Calculated properties

Within scalar-relativistic r2SCAN, a pair of neutral I and Cs atoms in vacuum (lowest electronic state found, relative to the separate atoms) (remark: not checked against measurements) is found to have an E<sub>int</sub> at R = 1.4 Å of 85.96 eV, an E<sub>int</sub> at R = 1.5 Å of 62.00 eV, an E<sub>int</sub> at R = 1.6 Å of 44.98 eV, an E<sub>int</sub> at R = 1.8 Å of 23.67 eV, an E<sub>int</sub> at R = 2 Å of 11.51 eV and an E<sub>int</sub> at R = 2.2 Å of 4.456 eV. an isolated pair of neutral Li and W atoms (lowest electronic state found, relative to the separate atoms) was studied in scalar-relativistic PBE0 (remark: not checked against measurements; lacks spin-orbit coupling, which matters here), where its E<sub>int</sub> at R = 2.2 Å equals -0.812 eV. Within scalar-relativistic CCSD(T), a pair of neutral Sc and Pd atoms in vacuum (lowest electronic state found, relative to the separate atoms) (remark: not checked against measurements) is found to have an E<sub>int</sub> at R = 1.3 Å of 25.49 eV, an E<sub>int</sub> at R = 1.4 Å of 14.47 eV, an E<sub>int</sub> at R = 1.5 Å of 7.546 eV, an E<sub>int</sub> at R = 1.6 Å of 3.252 eV, an E<sub>int</sub> at R = 1.8 Å of -0.934 eV and an E<sub>int</sub> at R = 2 Å of -2.282 eV. a pair of neutral Ge and Tl atoms in vacuum (lowest electronic state found, relative to the separate atoms) was studied in scalar-relativistic Hartree-Fock (remark: not checked against measurements; lacks spin-orbit coupling, which matters here), where its E<sub>int</sub> at R = 1.8 Å equals 7.198 eV, its E<sub>int</sub> at R = 2 Å equals 2.500 eV, its E<sub>int</sub> at R = 2.2 Å equals 0.253 eV and its E<sub>int</sub> at R = 2.4 Å equals -0.788 eV. a pair of neutral Ne and Hf atoms in vacuum (lowest electronic state found, relative to the separate atoms) was studied in scalar-relativistic LDA (remark: not checked against measurements; lacks spin-orbit coupling, which matters here), where its E<sub>int</sub> at R = 2.4 Å equals 0.172 eV, its E<sub>int</sub> at R = 2.6 Å equals 0.083 eV, its E<sub>int</sub> at R = 2.8 Å equals 0.036 eV, its E<sub>int</sub> at R = 3 Å equals -0.002 eV and its E<sub>int</sub> at R = 3.25 Å equals -0.024 eV. a pair of neutral Al and Bi atoms in vacuum (lowest electronic state found, relative to the separate atoms) was studied in scalar-relativistic Hartree-Fock (remark: not checked against measurements), where its E<sub>int</sub> at R = 0.25 Å equals 10125.9 eV, its E<sub>int</sub> at R = 0.3 Å equals 6521.6 eV, its E<sub>int</sub> at R = 0.35 Å equals 4418.5 eV, its E<sub>int</sub> at R = 0.4 Å equals 3098.5 eV, its E<sub>int</sub> at R = 0.45 Å equals 2219.3 eV and its E<sub>int</sub> at R = 0.5 Å equals 1621.3 eV. a pair of neutral Ti and As atoms in vacuum (lowest electronic state found, relative to the separate atoms) was studied in scalar-relativistic MP2 (remark: not checked against measurements), where its E<sub>int</sub> at R = 0.25 Å equals 7870.9 eV, its E<sub>int</sub> at R = 0.3 Å equals 5115.7 eV, its E<sub>int</sub> at R = 0.35 Å equals 3521.9 eV, its E<sub>int</sub> at R = 0.4 Å equals 2510.3 eV, its E<sub>int</sub> at R = 0.45 Å equals 1751.8 eV and its E<sub>int</sub> at R = 0.5 Å equals 1247.9 eV. Within scalar-relativistic Hartree-Fock, a pair of neutral Ta and Ir atoms in vacuum (lowest electronic state found, relative to the separate atoms) (remark: not checked against measurements) is found to have an E<sub>int</sub> at R = 1 Å of 280.2 eV. a pair of neutral He and Rb atoms in vacuum (lowest electronic state found, relative to the separate atoms) was studied in scalar-relativistic CCSD(T) (remark: not checked against measurements), where its E<sub>int</sub> at R = 0.07 Å equals 8898.6 eV, its E<sub>int</sub> at R = 0.1 Å equals 5216.4 eV, its E<sub>int</sub> at R = 0.125 Å equals 3629.7 eV, its E<sub>int</sub> at R = 0.15 Å equals 2635.4 eV, its E<sub>int</sub> at R = 0.2 Å equals 1517.0 eV and its E<sub>int</sub> at R = 0.25 Å equals 960.7 eV. an isolated pair of neutral Ag and Pt atoms (lowest electronic state found, relative to the separate atoms) was studied in scalar-relativistic ωB97M-V (remark: not checked against measurements; lacks spin-orbit coupling, which matters here), where its E<sub>int</sub> at R = 1.8 Å equals 6.491 eV, its E<sub>int</sub> at R = 2 Å equals 1.093 eV, its E<sub>int</sub> at R = 2.2 Å equals -1.123 eV and its E<sub>int</sub> at R = 2.4 Å equals -1.927 eV. Within scalar-relativistic r2SCAN, a pair of neutral N and Cr atoms in vacuum (lowest electronic state found, relative to the separate atoms) (remark: not checked against measurements) is found to have an E<sub>int</sub> at R = 0.35 Å of 1000.5 eV, an E<sub>int</sub> at R = 0.4 Å of 721.4 eV, an E<sub>int</sub> at R = 0.45 Å of 528.4 eV, an E<sub>int</sub> at R = 0.5 Å of 386.2 eV, an E<sub>int</sub> at R = 0.6 Å of 205.3 eV and an E<sub>int</sub> at R = 0.7 Å of 108.9 eV. Within scalar-relativistic ωB97M-V, an isolated pair of neutral As and Hf atoms (lowest electronic state found, relative to the separate atoms) (remark: not checked against measurements; lacks spin-orbit coupling, which matters here) is found to have an E<sub>int</sub> at R = 1 Å of 184.3 eV, an E<sub>int</sub> at R = 1.1 Å of 117.0 eV, an E<sub>int</sub> at R = 1.2 Å of 75.00 eV, an E<sub>int</sub> at R = 1.3 Å of 48.36 eV, an E<sub>int</sub> at R = 1.4 Å of 31.24 eV and an E<sub>int</sub> at R = 1.5 Å of 19.43 eV. Within scalar-relativistic PBE0, a pair of neutral Sb and Ba atoms in vacuum (lowest electronic state found, relative to the separate atoms) (remark: not checked against measurements) is found to have an E<sub>int</sub> at R = 2.4 Å of 0.028 eV and an E<sub>int</sub> at R = 2.6 Å of -1.089 eV. Within scalar-relativistic PBE0, a pair of neutral Nb and Te atoms in vacuum (lowest electronic state found, relative to the separate atoms) (remark: not checked against measurements) is found to have an E<sub>int</sub> at R = 0.8 Å of 612.7 eV, an E<sub>int</sub> at R = 0.9 Å of 385.2 eV, an E<sub>int</sub> at R = 1 Å of 252.7 eV, an E<sub>int</sub> at R = 1.1 Å of 169.4 eV, an E<sub>int</sub> at R = 1.2 Å of 114.4 eV and an E<sub>int</sub> at R = 1.3 Å of 77.69 eV. a neutral Hg atom interacting with a second neutral Hg atom in vacuum (lowest electronic state found, relative to the separate atoms) was studied in scalar-relativistic ωB97M-V (remark: not checked against measurements), where its E<sub>int</sub> at R = 2.8 Å equals 0.194 eV and its E<sub>int</sub> at R = 3 Å equals 0.048 eV. a pair of neutral Cl and As atoms in vacuum (lowest electronic state found, relative to the separate atoms) was studied in scalar-relativistic PBE0 (remark: not checked against measurements), where its E<sub>int</sub> at R = 0.5 Å equals 1105.0 eV, its E<sub>int</sub> at R = 0.6 Å equals 604.0 eV, its E<sub>int</sub> at R = 0.7 Å equals 353.8 eV, its E<sub>int</sub> at R = 0.8 Å equals 222.1 eV, its E<sub>int</sub> at R = 0.9 Å equals 145.4 eV and its E<sub>int</sub> at R = 1 Å equals 96.30 eV. a pair of neutral Br and Ba atoms in vacuum (lowest electronic state found, relative to the separate atoms) was studied in scalar-relativistic MP2 (remark: not checked against measurements), where its E<sub>int</sub> at R = 1 Å equals 249.2 eV, its E<sub>int</sub> at R = 1.1 Å equals 171.6 eV, its E<sub>int</sub> at R = 1.2 Å equals 119.3 eV, its E<sub>int</sub> at R = 1.3 Å equals 83.33 eV, its E<sub>int</sub> at R = 1.5 Å equals 40.57 eV and its E<sub>int</sub> at R = 1.6 Å equals 27.78 eV. Within scalar-relativistic MP2, an isolated pair of neutral Na and Y atoms (lowest electronic state found, relative to the separate atoms) (remark: not checked against measurements) is found to have an E<sub>int</sub> at R = 2.2 Å of 2.023 eV, an E<sub>int</sub> at R = 2.4 Å of 1.306 eV, an E<sub>int</sub> at R = 2.6 Å of 0.900 eV, an E<sub>int</sub> at R = 2.8 Å of 0.340 eV and an E<sub>int</sub> at R = 3 Å of 0.081 eV. a pair of neutral Pd and Sb atoms in vacuum (lowest electronic state found, relative to the separate atoms) was studied in scalar-relativistic Hartree-Fock (remark: not checked against measurements), where its E<sub>int</sub> at R = 2.4 Å equals -0.173 eV. a pair of neutral Co and Os atoms in vacuum (lowest electronic state found, relative to the separate atoms) was studied in scalar-relativistic MP2 (remark: not checked against measurements), where its E<sub>int</sub> at R = 0.35 Å equals 7347.7 eV and its E<sub>int</sub> at R = 0.9 Å equals 231.9 eV. a pair of neutral Lu and Pt atoms in vacuum (lowest electronic state found, relative to the separate atoms) was studied in scalar-relativistic r2SCAN (remark: not checked against measurements; lacks spin-orbit coupling, which matters here), where its E<sub>int</sub> at R = 1.1 Å equals 166.1 eV, its E<sub>int</sub> at R = 1.2 Å equals 100.8 eV, its E<sub>int</sub> at R = 1.3 Å equals 60.80 eV, its E<sub>int</sub> at R = 1.4 Å equals 35.70 eV, its E<sub>int</sub> at R = 1.5 Å equals 19.88 eV and its E<sub>int</sub> at R = 1.6 Å equals 9.884 eV. Within scalar-relativistic r2SCAN, an isolated pair of neutral Rb and Os atoms (lowest electronic state found, relative to the separate atoms) (remark: not checked against measurements; lacks spin-orbit coupling, which matters here) is found to have an E<sub>int</sub> at R = 1.8 Å of 5.524 eV, an E<sub>int</sub> at R = 2 Å of 2.049 eV, an E<sub>int</sub> at R = 2.2 Å of 0.314 eV, an E<sub>int</sub> at R = 2.4 Å of -0.661 eV and an E<sub>int</sub> at R = 2.6 Å of -1.212 eV. an isolated pair of neutral Sr and Bi atoms (lowest electronic state found, relative to the separate atoms) was studied in scalar-relativistic ωB97M-V (remark: not checked against measurements; lacks spin-orbit coupling, which matters here), where its E<sub>int</sub> at R = 1.1 Å equals 197.5 eV, its E<sub>int</sub> at R = 1.2 Å equals 134.7 eV, its E<sub>int</sub> at R = 1.3 Å equals 93.34 eV, its E<sub>int</sub> at R = 1.4 Å equals 65.01 eV, its E<sub>int</sub> at R = 1.5 Å equals 45.45 eV and its E<sub>int</sub> at R = 1.6 Å equals 31.85 eV. a pair of neutral Xe and Ta atoms in vacuum (lowest electronic state found, relative to the separate atoms) was studied in scalar-relativistic CCSD(T) (remark: not checked against measurements; lacks spin-orbit coupling, which matters here), where its E<sub>int</sub> at R = 1.2 Å equals 141.1 eV, its E<sub>int</sub> at R = 1.3 Å equals 96.93 eV, its E<sub>int</sub> at R = 1.4 Å equals 66.93 eV, its E<sub>int</sub> at R = 1.5 Å equals 46.12 eV, its E<sub>int</sub> at R = 1.6 Å equals 31.83 eV and its E<sub>int</sub> at R = 1.8 Å equals 15.29 eV. Within scalar-relativistic CCSD(T), a pair of neutral N and Sc atoms in vacuum (lowest electronic state found, relative to the separate atoms) (remark: not checked against measurements) is found to have an E<sub>int</sub> at R = 1 Å of 19.29 eV, an E<sub>int</sub> at R = 1.1 Å of 9.721 eV, an E<sub>int</sub> at R = 1.2 Å of 4.011 eV, an E<sub>int</sub> at R = 1.3 Å of 0.493 eV and an E<sub>int</sub> at R = 1.4 Å of -1.637 eV. an isolated pair of neutral O and Rh atoms (lowest electronic state found, relative to the separate atoms) was studied in scalar-relativistic PBE0 (remark: not checked against measurements), where its E<sub>int</sub> at R = 1 Å equals 36.84 eV, its E<sub>int</sub> at R = 1.1 Å equals 19.66 eV, its E<sub>int</sub> at R = 1.2 Å equals 8.960 eV, its E<sub>int</sub> at R = 1.3 Å equals 2.510 eV, its E<sub>int</sub> at R = 1.4 Å equals -1.177 eV and its E<sub>int</sub> at R = 1.5 Å equals -3.094 eV. a pair of neutral Ti and Sb atoms in vacuum (lowest electronic state found, relative to the separate atoms) was studied in scalar-relativistic MP2 (remark: not checked against measurements), where its E<sub>int</sub> at R = 1.3 Å equals 49.51 eV, its E<sub>int</sub> at R = 1.4 Å equals 32.88 eV, its E<sub>int</sub> at R = 1.6 Å equals 14.08 eV and its E<sub>int</sub> at R = 2.4 Å equals -0.822 eV. Within scalar-relativistic Hartree-Fock, a pair of neutral Na and Cr atoms in vacuum (lowest electronic state found, relative to the separate atoms) (remark: not checked against measurements) is found to have an E<sub>int</sub> at R = 1.6 Å of 6.037 eV, an E<sub>int</sub> at R = 1.8 Å of 3.317 eV, an E<sub>int</sub> at R = 2 Å of 1.895 eV, an E<sub>int</sub> at R = 2.2 Å of 1.070 eV, an E<sub>int</sub> at R = 2.4 Å of 0.569 eV and an E<sub>int</sub> at R = 2.6 Å of 0.267 eV. Within scalar-relativistic PBE0, a pair of neutral Ga and Nb atoms in vacuum (lowest electronic state found, relative to the separate atoms) (remark: not checked against measurements) is found to have an E<sub>int</sub> at R = 0.7 Å of 594.6 eV, an E<sub>int</sub> at R = 0.8 Å of 352.2 eV, an E<sub>int</sub> at R = 0.9 Å of 219.7 eV, an E<sub>int</sub> at R = 1 Å of 140.8 eV, an E<sub>int</sub> at R = 1.1 Å of 91.23 eV and an E<sub>int</sub> at R = 1.2 Å of 59.34 eV. an isolated pair of neutral Li and Br atoms (lowest electronic state found, relative to the separate atoms) was studied in scalar-relativistic LDA (remark: not checked against measurements), where its E<sub>int</sub> at R = 0.35 Å equals 634.7 eV, its E<sub>int</sub> at R = 0.4 Å equals 467.0 eV, its E<sub>int</sub> at R = 0.45 Å equals 347.6 eV, its E<sub>int</sub> at R = 0.5 Å equals 259.9 eV, its E<sub>int</sub> at R = 0.6 Å equals 148.9 eV and its E<sub>int</sub> at R = 0.7 Å equals 89.61 eV. a pair of neutral Be and Fe atoms in vacuum (lowest electronic state found, relative to the separate atoms) was studied in scalar-relativistic CCSD(T) (remark: not checked against measurements), where its E<sub>int</sub> at R = 0.8 Å equals 45.75 eV, its E<sub>int</sub> at R = 0.9 Å equals 27.34 eV, its E<sub>int</sub> at R = 1 Å equals 17.07 eV, its E<sub>int</sub> at R = 1.1 Å equals 11.21 eV, its E<sub>int</sub> at R = 1.2 Å equals 7.387 eV and its E<sub>int</sub> at R = 1.3 Å equals 4.847 eV. Within scalar-relativistic Hartree-Fock, a pair of neutral Hf and Re atoms in vacuum (lowest electronic state found, relative to the separate atoms) (remark: not checked against measurements) is found to have an E<sub>int</sub> at R = 0.45 Å of 7154.1 eV, an E<sub>int</sub> at R = 0.5 Å of 5024.2 eV, an E<sub>int</sub> at R = 0.6 Å of 2545.2 eV, an E<sub>int</sub> at R = 0.7 Å of 1365.0 eV, an E<sub>int</sub> at R = 0.8 Å of 769.6 eV and an E<sub>int</sub> at R = 0.9 Å of 446.0 eV.